At the PBEsol ΔSCF on r2SCAN+rVV10 geometries level, a surface Al atom (bonded to 5 O; 1.3 Å below the adsorbate-free surface's top heavy atom) beside the adsorbed product of the step OH* + CF3COOH → O2CCF3* + H2O on hydroxylated α-Al₂O₃(0001) surface with 15.3 bridging OH groups per nm² (adsorbate coverage of 0.73 per nm²) (remark: its lab check passed, but had no case like this; its calibration, in a metal, may not carry over; the product may have lower forms) shows a binding energy E_b of the aluminum 2p3/2 level with respect to the vacuum level of the surface without adsorbates (calibrated to one measured line) of 77.68 eV.